Computed values

[DFT (r2SCAN)] triclinic Cs₂Al₄O₇ in P1̄, no. 2: density = 3.91 g/cm³, cohesive energy = 5.64 eV/atom
[DFT (PBE)] rhombohedral La₆Al₂As₇ in R3̄, no. 148: density = 5.62 g/cm³, energy above competing phases = 28 meV/atom, cohesive energy = 4.83 eV/atom, states at Fermi level = 0.22 per eV per atom